Task: estimate the SevenNet-l3i5 (machine-learned potential) result for CdMnSeTe (Cm) (-1.5% biaxial strain in the (001) plane).
Answer: energy relative to the unstrained cell 2.545 meV/atom and mean in-plane stress, positive in tension -0.865 GPa

Q: What does DFT (PBEsol) give for Zn3S2Se (P3m1) (+3.6% biaxial strain in the (0001) plane)?
A: The energy relative to the unstrained cell is 22.45 meV/atom and the mean in-plane stress, positive in tension is 4.807 GPa.

Q: What does r2SCAN meta-GGA give for GeSi7 (Pm) (uniaxial strain ε = +1.2% along [001])?
A: The energy relative to the unstrained cell is 1.603 meV/atom and the uniaxial stress, positive in tension is 2.127 GPa.

Task: estimate the DFT (PBE) result for NaSe2Yb (R-3m) (uniaxial strain ∥ [1-100]: -3%, transverse dimensions constant) (remark: doubtful).
Answer: energy relative to the unstrained cell 7.008 meV/atom

Task: estimate the DFT (PBE) result for Br4CsKPd (Pmmm) (+6.75% shear deformation between [100] and [010]).
Answer: energy relative to the unstrained cell 1.971 meV/atom and shear stress 0.234 GPa

Task: estimate the MACE-MPA-0 (machine-learned potential) result for Cl4Li2Mn (Fmmm) (+3% biaxial strain in (001), no Poisson relaxation).
Answer: energy relative to the unstrained cell 8.287 meV/atom and mean in-plane stress, positive in tension 1.938 GPa

Q: What does DFT (PBE) give for rock-salt AgCl (Fm-3m) (-2% biaxial strain parallel to (111))?
A: The energy relative to the unstrained cell is 1.850 meV/atom and the mean in-plane stress, positive in tension is -0.631 GPa.

Q: What does PET-OMat-S (machine-learned potential) give for hexagonal Nd2O3 (+1.5% biaxial strain parallel to (0001))?
A: The energy relative to the unstrained cell is 4.764 meV/atom and the mean in-plane stress, positive in tension is 3.255 GPa.

Task: estimate the MEAM (force field) result for FePd (P6_3/mmc) (-1% biaxial strain parallel to (0001)).
Answer: energy relative to the unstrained cell 2.754 meV/atom and mean in-plane stress, positive in tension -3.328 GPa

Task: estimate the rigid-ion Morse (force field) result for tetragonal BaO3Ti (-2.4% biaxial strain parallel to (001)) (remark: doubtful: it relaxed to a cell whose proportions differ from the given one's by over 8%).
Answer: energy relative to the unstrained cell 10.44 meV/atom and mean in-plane stress, positive in tension -5.639 GPa

Q: What does EAM (force field) give for Mo2Ta3W (Amm2) (uniaxial strain ε = -1.5% along [010])?
A: The energy relative to the unstrained cell is 3.095 meV/atom and the uniaxial stress, positive in tension is -3.924 GPa.

Q: What does DFT-LDA give for CdSSeZn (P3m1) (uniaxial strain ε = -1.2% along [0001])?
A: The energy relative to the unstrained cell is 0.982 meV/atom and the uniaxial stress, positive in tension is -1.098 GPa.